Simulation summary

1. a free-standing (101) film of 8 cation layers cut from polar orthorhombic (Pca21) ZrO2, polar axis c, with 3 H2O taken up on each face per 37 Å² cell: PBEsol on r2SCAN+rVV10 geometries (remark: not checked against measurements; includes the effect of the field from its faces' net charge; it may have no barrier to the lower form; only metastable) slab energy in excess of the bulk crystal and free H2O at 0 K, divided by the total area of both surfaces -0.012 J m-2, formation energy relative to monoclinic P21/c bulk and gas-phase H2O at 0 K 48.9 meV per cation
2. freestanding (011)-oriented HfO2 thin film 8 cation layers thick, cut from the ferroelectric orthorhombic Pca2_1 phase, unpassivated film, in-plane lattice biaxially strained by -3%, c is the polar axis: PBEsol on r2SCAN+rVV10 geometries (remark: not checked against measurements; includes the effect of the field from its faces' net charge; it may have no barrier to the lower form; only metastable) (E_slab − N·E_bulk)/(2A), with E_bulk at the same strain as the slab 2.093 J m-2, total energy referenced to the zero-strain bulk monoclinic phase (space group P21/c) 706.7 meV per cation
3. a free-standing (001) film of 2 cation layers cut from polar orthorhombic (Pca21) Hf0.5Zr0.5O2, polar axis c, Hf and Zr in alternate planes, 1×2 cell, with 1 × (O²⁻ added on the positive face and O²⁻ taken off on the negative face) per 53 Å² cell, faces named by its polarization as cut: PBEsol on r2SCAN+rVV10 geometries (remark: not checked against measurements; the film left that phase as it relaxed, and what it became depends on the search) slab energy in excess of the bulk crystal divided by the total area of both surfaces 1.134 J m-2, energy difference E − Em (m: bulk monoclinic P21/c phase) 991.3 meV per cation, vacuum level difference between the polar faces (positive minus negative) 0.00 eV